DFT results

According to r2SCAN, Ba6Au5P (space group Immm, no. 71) has a density of states at the Fermi level with spin-orbit coupling of 0.70 per eV per atom.
At the r²SCAN+rVV10 level, PtAuBi2 (space group P-3m1, no. 164) shows a density of states at the Fermi level with spin-orbit coupling of 0.49 per eV per atom.
At the r2SCAN level, CaAuIn4 (space group Cmcm, no. 63) shows a density of states at the Fermi level with spin-orbit coupling of 0.26 per eV per atom.
According to r2SCAN, In4Sn3 (space group P21/m) has a density of states at the Fermi level with spin-orbit coupling of 0.50 per eV per atom.
According to r2SCAN, WNi3Pt12 (space group P4/mmm, no. 123) has a density of states at the Fermi level with spin-orbit coupling of 1.07 per eV per atom and a binding energy per atom relative to free atoms (SOC included) of 5.31 eV atom⁻¹.
At the r2SCAN level, Y2CoPtSi4 (space group Amm2, no. 38) shows a density of states at the Fermi level with spin-orbit coupling of 0.41 per eV per atom and a binding energy per atom relative to free atoms (SOC included) of 5.46 eV atom⁻¹.
According to r2SCAN, CaIrGa3Al (space group Pmma, no. 51) has a density of states at the Fermi level with spin-orbit coupling of 0.22 per eV per atom.
At the r2SCAN level, PrMgPt (space group P-62m, no. 189) shows a density of states at the Fermi level with spin-orbit coupling of 0.76 per eV per atom.
At the r2SCAN level, Sc6SiP2Te3 (space group C2/m, no. 12) shows a density of states at the Fermi level with spin-orbit coupling of 0.38 per eV per atom.
At the r2SCAN level, Ti2Sb (space group I4/mmm, no. 139) shows a density of states at the Fermi level with spin-orbit coupling of 0.74 per eV per atom.
According to r2SCAN, Ba2RhHfO6 (space group Fm-3m, no. 225) has a density of states at the Fermi level with spin-orbit coupling of 0.41 per eV per atom.
At the r²SCAN+rVV10 level, Ba4AsI2Cl (space group P2/m, no. 10) shows a density of states at the Fermi level with spin-orbit coupling of 0.46 per eV per atom.
At the r2SCAN level, Y3Al2Sn4 (space group C2/m, no. 12) shows a density of states at the Fermi level with spin-orbit coupling of 0.36 per eV per atom.
According to r2SCAN, Mg14ZnSn (space group P-6m2) has a density of states at the Fermi level with spin-orbit coupling of 0.38 per eV per atom.
According to r2SCAN, La3Rh6Sb2 (space group Im-3m, no. 229) has a density of states at the Fermi level with spin-orbit coupling of 0.45 per eV per atom.
At the r2SCAN level, Y2AuIn3 (space group Pmm2, no. 25) shows a density of states at the Fermi level with spin-orbit coupling of 0.51 per eV per atom.
At the r2SCAN level, PtCu5Au4 (space group P4/mmm, no. 123) shows a density of states at the Fermi level with spin-orbit coupling of 0.31 per eV per atom.
At the r2SCAN level, Ta4Ru5In (space group P4/mmm, no. 123) shows a density of states at the Fermi level with spin-orbit coupling of 0.78 per eV per atom.
According to r2SCAN, RhCuAuIn (space group Pmmm) has a density of states at the Fermi level with spin-orbit coupling of 0.22 per eV per atom.
At the r2SCAN level, HfFeCo4 (space group F-43m, no. 216) shows a density of states at the Fermi level with spin-orbit coupling of 0.69 per eV per atom and a binding energy per atom relative to free atoms (SOC included) of 5.03 eV atom⁻¹.
At the r2SCAN level, Sc3IrGe3 (space group Cmcm, no. 63) shows a density of states at the Fermi level with spin-orbit coupling of 0.64 per eV per atom.
According to r²SCAN+rVV10, Ba2MnUTe6 (space group I4/m, no. 87) has a density of states at the Fermi level with spin-orbit coupling of 0.16 per eV per atom.
At the r2SCAN level, TiIrPdZn (space group I-4m2) shows a density of states at the Fermi level with spin-orbit coupling of 0.33 per eV per atom.
At the r2SCAN level, Au6GaSb2 (space group C2/m, no. 12) shows a density of states at the Fermi level with spin-orbit coupling of 0.35 per eV per atom.